Simulation summary

LDA predicts that YSiB3O8 (P212121, orthorhombic) has a magnetic moment per atom of 0.00 μ_B/atom.
PBEsol predicts that Ni2BeSi2 (P-3m1) has a degree of current spin polarization (negative when minority-spin dominated) of 0.0 %.
PBEsol gives terbium arsenide (Fm-3m, cubic) a direction-averaged CLTE (PBEsol, full QHA, T = 300 K) of 10.2 ppm/K and a degree of compensation of positive thermal expansion by NTE modes at room temperature, calculated with PBEsol of 0.0 %.
r²SCAN gives SrCaTl16 (P4/mmm, tetragonal) a formation energy of -0.11 eV/atom.
r²SCAN gives V3IrB4 (P-6m2, hexagonal) an electrical resistivity at 300 K of 29.0 μΩ·cm.
PBEsol, fully quasi-harmonic predicts that PaZrTc2 (Fm-3m) has a direction-averaged CLTE (PBEsol, full QHA, T = 300 K) of 6.6 ppm/K.
r2SCAN+rVV10 predicts that LuRuC (P42/mmc, tetragonal) has a cell volume per atom of 15.3 A^3/atom.
r2SCAN+rVV10 predicts that Bi2SnTe2 (P-3m1) has a cell volume per atom of 33.7 A^3/atom.
linear response in PBEsol gives tungsten aluminum boride MAB phase a λ_ep of 0.25.
r²SCAN predicts that Ag2TlSb (P-6m2, hexagonal) has a magnetic moment per atom of 0.00 μ_B/atom.
PBEsol predicts that SrIn3 (Pm-3m, cubic) has a magnetic moment per atom of 0.00 μ_B/atom.
r2SCAN, of the electrons alone, at long wavelengths predicts that thorium nitride fluoride (P-3m1, trigonal) has an optical birefringence of 0.317 and a refractive index of 2.178.
HSE06+D3 predicts that Na2HSI (R3m) has a magnetic moment per atom of 0.00 μ_B/atom.
PBEsol gives ullmannite-type PdSbS a resistivity of a square wire of width 8 nm at room temperature of 107.9 μΩ·cm.
r2SCAN, for the best-conducting or the mean polarisation predicts that Ti7Fe16AlSi8 (Fm-3m, cubic) (remark: above a zero of ε1 at 0.37 eV that is too damped to count) has an energy ħω_pl of the lowest plasma resonance (highest-conductivity or mean polarisation) of 21.67 eV.
a calculation of effective masses (r2SCAN on HSE06's structure, without spin-orbit coupling) predicts that monocalcium aluminate (P21/m, monoclinic) has a hole effective mass in the lightest direction of 0.56 m_0, an energy separation between the highest and second-highest valence bands at the VBM k-point of 0.37 eV, a smallest splitting between the lowest and next conduction bands near the conduction band minimum of 0.65 eV and a minimum splitting between the top two valence bands near the VBM of 0.31 eV.
HSE06 predicts that Rb2KGe3Cl9 (P21/m, monoclinic) has a computed lowest direct bandgap of 4.58 eV.
In experiments on PbIn2S4 (monoclinic), the density is 5.5 g/cm³. r2SCAN+rVV10 gives PbIn2S4 (Pnma, orthorhombic) a density of 6.04 g/cm³, a formation energy with respect to competing phases of -7 meV/atom and a cohesive energy of 3.73 eV/atom.
r²SCAN predicts that KScOsO6 (F-43m) has a cell volume per atom of 13.6 A^3/atom.
HSE06 predicts that Li2GeTeO6 (R3, rhombohedral) has a cell volume per atom of 10.5 A^3/atom.
r2SCAN+rVV10 gives ZrGeTe3Se (Cmc21, orthorhombic) a magnetic moment per atom of 0.00 μ_B/atom.
r²SCAN predicts that ScSbF6 (R-3, rhombohedral) has a bulk modulus K of 8 GPa.
r²SCAN predicts that Rb2MgSiO4 (Cmc21) has a density of 3.54 g/cm³, a formation energy with respect to competing phases of 28 meV/atom and a cohesive energy of 5.02 eV/atom.
r²SCAN predicts that Cu4SeS (C2221) has a formation energy of -0.14 eV/atom.